Simulation summary

formula	symmetry	case	functional	energy of formation [eV per atom]	experiment
cubic elemental silver (Ag)	Fm3̄m	NSP calculation	DFT (r2SCAN)	0.00	-
monoclinic La6 P5	C2/m	-	r²SCAN+rVV10	-1.66	-
orthorhombic O1 Ru1 Zr3	Cmcm	-	DFT (r2SCAN)	-1.43	-
Co2P2O7	P21/c	-	hybrid DFT (HSE06)	-2.11	-
tetragonal ordered MgTe₀.₇₅Se₀.₂₅	I4̄2m	-	r²SCAN+rVV10	-1.12	-
orthorhombic Al1 Ho1 Tc1	Imma	-	DFT (r2SCAN)	-0.49	-
trigonal Bi8 Ca8 Cd1 Cl48 K7	P3̄	-	DFT (r2SCAN)	-1.90	-
tetragonal Os1 Ta8	I4/mmm	-	DFT (r2SCAN)	-0.16	-
orthorhombic B32 Ga1 Y8	Imm2	NSP calculation	DFT (r2SCAN)	-0.55	-
rock-salt gadolinium monotelluride	-	-	DFT (r2SCAN)	-1.56	-
ScGaO3	P63cm	-	r²SCAN+rVV10	-3.04	-
trigonal Bi1 Pd2 Te3	P3̄m1	-	r²SCAN+rVV10	-0.33	-
orthorhombic As3 Sc5	Pnma	-	r²SCAN+rVV10	-1.27	-
tetragonal Cu2 Mg1 Pb1 Se4	I4̄	-	DFT (r2SCAN)	-0.55	-
monoclinic Ca1 Ge16 Hf15	Cm	-	DFT (r2SCAN)	-0.66	-
tetragonal Al2 Sn1 Te1	I4̄2d	-	HSE06+D3	-0.10	-
cubic Fe2 O7 Sr2	Fd3̄m	-	DFT (r2SCAN)	-1.83	-
orthorhombic Dy4 Ni1 Rh3	Pmmm	-	DFT (r2SCAN)	-0.80	-
CuGa2O4	I41/amd	-	r²SCAN+U	-1.74	CuGa2O4 (Fd-3m): formation enthalpy = -1228 kJ/mol (298 K)
orthorhombic In4 Ir1 La1	Pmma	-	DFT (r2SCAN)	-0.54	-
tetragonal Ag1 Al1 Cd2 Se4	I4̄2m	-	r²SCAN+rVV10	-0.72	-
orthorhombic Ni1 Pd1 Si2	Pmc2₁	-	DFT (PBEsol)	-0.60	-
orthorhombic Cu2 S2 Se2 Sn1 Zn1	Fmm2	-	DFT (r2SCAN)	-0.52	-
cubic C8 Mg15 Sr1	F4̄3m	-	r²SCANh	0.26	-